According to LC-ωPBE, tetragonal Rb2Li2OBr2 (I4/mmm) has a calculated band gap of 8.59 eV.
At the DFT-LDA level, trigonal Sc2InGaO6 (P-3m1) (at 6 GPa) shows a calculated band gap of 2.31 eV.
According to AM05, orthorhombic LuCuSe2 (Pnma) (on the lattice of ScCuSe2) has a calculated band gap of 1.02 eV.
According to HSE06 hybrid DFT, rhombohedral CrMo3Ru2 (R-3m) (+2.4% biaxial strain in the (11-20) plane) has a calculated band gap of 0.00 eV.
According to LAK, hexagonal Fe3GaSn2 (P6/mmm) has a calculated band gap of 0.00 eV.
At the TPSSh level, trigonal ScIn2GaN4 (P3m1) shows a calculated band gap of 1.47 eV.
At the optB88-vdW level, monoclinic SnZr2S2Se4 (C2) (on the lattice of SnPt2S2Se4) shows a calculated band gap of 0.00 eV.
At the DFT-LDA level, rhombohedral SnZnS2 (R3m) shows a calculated band gap of 0.65 eV.
At the TPSS level, cubic Pb3As4 (P-43m) shows a calculated band gap of 0.00 eV.
According to HSE06 hybrid DFT, GdPd2In (Fm-3m) (-1% biaxial strain in the (001) plane) has a calculated band gap of 0.00 eV.
At the GGA-PBEsol level, tetragonal CaMg2Ni2 (I4/mmm) shows a calculated band gap of 0.00 eV.
At the PBEsol+D3 level, tetragonal Al3NP2 (P-4m2) (+3% uniaxial strain along [001], other dimensions held) shows a calculated band gap of 0.20 eV.
According to HSE06 hybrid DFT, monoclinic HgGa2S2Se2 (C2) (+4.5% shear strain between [100] and [010]) has a calculated band gap of 2.12 eV.
According to GW (G0W0 from HSE06), LiTlSSe (I212121) has a calculated band gap of 2.31 eV.
According to HSE06 hybrid DFT, monoclinic Cu2SnO2 (C2/c) has a calculated band gap of 1.34 eV.
At the HSE12s level, rhombohedral MgCdZnS3 (R3m) (+2% uniaxial strain along [11-20], other dimensions held) shows a calculated band gap of 2.90 eV.
According to evGW0@PBEsol, BaCaBiSbO6 (R3) has a calculated band gap of 3.51 eV.
According to r2SCAN+D3(BJ), triclinic Al2SeSH2 (P1) has a calculated band gap of 2.23 eV.
According to GGA-PBEsol, tetragonal InGa3Sb4 (I-42m) has a calculated band gap of 0.00 eV. In the lab, Ga0.75In0.25Sb (alloy, F-43m) shows a band gap of 0.5 eV (polycrystal, 300 K, electrical and optical).
At the DD-r2SCANH level, rhombohedral HgPbF6 (R-3) (on the lattice of HgSnF6) shows a calculated band gap of 4.98 eV.
At the evGW0@r2SCAN level, chalcopyrite zinc germanium diarsenide (I-42d) shows a calculated band gap of 1.16 eV. Measurements on it find a band gap of 1.15 eV (chalcopyrite, at Γ).
At the DD-RSH-CAM level, KIn3Br4 (Cmmm) shows a calculated band gap of 2.41 eV.
According to GFN1-xTB (tight binding), rhombohedral B2AsP (R3m) (1 + 1 superlattice) has a calculated band gap of 1.63 eV.
At the r2SCAN+D3(BJ) level, Zr2S2SeTe (P3m1) shows a calculated band gap of 0.00 eV.